We ran rev-vdW-DF2 on an ordered monolayer of the alcohol C10H5F17O (R-OH → RO* + ½ H2, R = 1H,1H,2H,2H-perfluorodecyl) on adsorbate-free Ta(110) surface (coverage 2.61 molecules nm⁻², 1 per surface cell) (remark: this kind of calculation missed its lab check; such changes were mostly too negative) and found that its work function shift relative to the uncoated surface is -0.82 eV.
When an ordered monolayer of the amine C4H11N (R-NH2 → RNH2*, R = butyl) on wurtzite ZnO, clean (101̄0) surface (coverage 2.98 molecules nm⁻², 1 per surface cell) is calculated with rev-vdW-DF2 (remark: this kind of calculation missed its lab check; such changes were mostly too negative), the ΔΦ (vacuum level shift, no band bending) is -2.05 eV.
When an ordered monolayer of the carboxylic acid C7H6O2 (R-COOH → RCOO* + H*, R = phenyl, H* on a surface anion) on bare tetragonal SrTiO3(001), SrO-ended (coverage 4.95 molecules nm⁻², 3 per surface cell) is calculated with rev-vdW-DF2 (remark: this kind of calculation missed its lab check; such changes were mostly too negative), the ΔΦ (vacuum level shift, no band bending) is 1.62 eV.
We ran r2SCAN+rVV10 on rev-vdW-DF2 geometries on an ordered monolayer of the phosphonic acid C10H6F17O3P (R-PO(OH)2 → RPO3H* + H*, R = 1H,1H,2H,2H-perfluorodecyl, H* on a surface anion) on bare rutile GeO2(110) (2.8 molecules per nm², 1 per cell) (remark: this kind of calculation missed its lab check; sensitive to the slab's thickness; such changes were mostly too negative) and found that its ΔΦ (vacuum level shift, no band bending) is -0.97 eV.
We ran r2SCAN+rVV10 on rev-vdW-DF2 geometries on an ordered monolayer of the thiol C11H22S (R-SH → RS* + ½ H2, R = undec-10-enyl) on adsorbate-free Al(111) surface (coverage 4.15 molecules nm⁻², 2 per surface cell) (remark: this kind of calculation missed its lab check; such changes were mostly too negative; a thicker slab binds a little more weakly) and found that its work function shift relative to the uncoated surface is -0.60 eV.
When an ordered monolayer of the phosphonic acid C7H9O3P (R-PO(OH)2 → RPO3H* + H*, R = benzyl, H* on a surface anion) on adsorbate-free rutile-type TiO₂(110) (coverage 5.23 molecules nm⁻², 2 per surface cell) is calculated with optB88-vdW on rev-vdW-DF2 geometries (remark: this kind of calculation missed its lab check; sensitive to the slab's thickness; such changes were mostly too negative; not every molecule is bonded to the surface; protons moved, so the layer isn't quite the equation's product), the ΔΦ (vacuum level shift, no band bending) is -1.52 eV.
We ran rev-vdW-DF2 on an ordered monolayer of the phosphonic acid C11H26NO3P (R-PO(OH)2 → RPO3H* + ½ H2, R = 11-aminoundecyl) on adsorbate-free Rh(111) surface (coverage 3.22 molecules nm⁻², 1 per surface cell) (remark: this kind of calculation missed its lab check; such changes were mostly too negative) and found that its work function shift relative to the uncoated surface is -1.98 eV.
We ran BEEF-vdW on rev-vdW-DF2 geometries on an ordered monolayer of the carboxylic acid C12H25NO2 (R-COOH → RCOO* + ½ H2, R = 11-aminoundecyl) on unmodified NiAl (110) surface (coverage 3.46 molecules nm⁻², 2 per surface cell) (remark: this kind of calculation missed its lab check; such changes were mostly too negative) and found that its work function shift relative to the uncoated surface is -2.19 eV.
When an ordered monolayer of the thiol C6H5F9S (R-SH → RS* + ½ H2, R = 1H,1H,2H,2H-perfluorohexyl) on adsorbate-free Cu(100) surface (coverage 2.25 molecules nm⁻², 1 per surface cell) is calculated with rev-vdW-DF2 (remark: this kind of calculation missed its lab check; without the metal adatoms that real thiolates bind; such changes were mostly too negative), the work function shift relative to the uncoated surface is -0.63 eV.
When an ordered monolayer of the phosphonic acid C7H9O3P (R-PO(OH)2 → RPO3H* + H*, R = benzyl, H* on a surface anion) on bare monoclinic HfO₂(1̄11) substrate (coverage 2.29 molecules nm⁻², 1 per surface cell) is calculated with BEEF-vdW on rev-vdW-DF2 geometries (remark: this kind of calculation missed its lab check; such changes were mostly too negative; protons moved, so the layer isn't quite the equation's product), the ΔΦ (vacuum level shift, no band bending) is -0.82 eV.
When an ordered monolayer of the thiol C10H5F17S (R-SH → RS* + H*, R = 1H,1H,2H,2H-perfluorodecyl, H* on a surface anion) on bare rutile SnO2(110) (1.86 molecules per nm², 2 per cell) is calculated with r2SCAN+rVV10 on rev-vdW-DF2 geometries (remark: this kind of calculation missed its lab check; sensitive to the slab's thickness; such changes were mostly too negative), the ΔΦ (vacuum level shift, no band bending) is -0.50 eV.
When an ordered monolayer of the carboxylic acid C7H6O2 (R-COOH → RCOO* + H*, R = phenyl, H* on a surface anion) on bare α-Al₂O₃(11̄02) slab (coverage 4.11 molecules nm⁻², 2 per surface cell) is calculated with optB88-vdW on rev-vdW-DF2 geometries (remark: this kind of calculation missed its lab check; such changes were mostly too negative), the ΔΦ (vacuum level shift, no band bending) is -2.01 eV.